Calculated properties

WHo6O12 in R-3; Boltzmann equation in r²SCAN; coherence fraction κC/(κP + κC) at 300 K from r2SCAN BTE calculations 10.68 %; κL,max/κL,min (r2SCAN, 300 K) 1.32; κ_lat along the lowest-conductivity axis (T = 300 K, r²SCAN) 3.85 W/m-K; average frequency-normalised phonon broadening at 300 K at the r2SCAN level 2.4 %; average lattice thermal conductivity at 300 K from the Boltzmann transport equation with r2SCAN 4.26 W/m-K
InMg2AgSe4 in Cm; Boltzmann equation in r²SCAN; coherence fraction κC/(κP + κC) at 300 K from r2SCAN BTE calculations 8.13 %; κL,max/κL,min at 300 K (r2SCAN, BTE) 1.81; κ_lat along the lowest-conductivity axis (T = 300 K, BTE, r²SCAN) 0.94 W/m-K; average frequency-normalised phonon broadening at 300 K at the r2SCAN level 3.9 %; average lattice thermal conductivity at 300 K from the Boltzmann transport equation with r2SCAN 1.27 W/m-K
Ga3CuAs2Te2 in P-4m2; Boltzmann equation in r²SCAN+rVV10; coherence fraction κC/(κP + κC) at 300 K from r2SCAN BTE calculations 0.48 %; κL,max/κL,min at 300 K (r2SCAN, BTE) 1.60; κ_lat along the lowest-conductivity axis (T = 300 K, BTE, r²SCAN) 9.80 W/m-K; mean relative spectral width of the phonon modes at 300 K from Boltzmann transport theory at the r²SCAN level 0.70 %; average lattice thermal conductivity at 300 K from the Boltzmann transport equation with r2SCAN 13.72 W/m-K; mean phonon thermal conductivity κph at 300 K and 20 nm grain size calculated using r2SCAN with van der Waals corrections 3.17 W/m-K
BaBe2Si2O7 in Pmn21; Boltzmann equation in r²SCAN; coherence fraction κC/(κP + κC) at 300 K from r2SCAN BTE calculations 6.03 %; average frequency-normalised phonon broadening at 300 K at the r2SCAN level 1.1 %; average lattice thermal conductivity at 300 K from the Boltzmann transport equation with r2SCAN 5.81 W/m-K